* Sn3Ba [P6_3/mmc]: r²SCAN+rVV10 flat-surface solar absorptance 39 %, negative of the ratio of the real to the imaginary part of the permittivity at 633 nm 0.00, R(633 nm) 62 %, T_vis (daylight, 10 nm thick film) 22 %, polarised reflectance contrast ΔR at 633 nm 27 points, ratio of the second-largest to the largest principal plasma energy 0.33
* CaBrCl [P2_1/c], temperature: 300: Boltzmann equation in PET-MAD, on a structure that the potential relaxed and DFT didn't coherence fraction κC/κL at 300 K (MLIP, BTE) 20 %, fraction of the scattering of heat-carrying phonons arising from four-phonon (4ph) processes at 300 K in a Boltzmann transport calculation with a machine learning interatomic potential (MLIP) 7 %, thermal-conductivity-weighted median phonon mean free path at 300 K from the BTE with a machine-learning interatomic potential 10.8 nm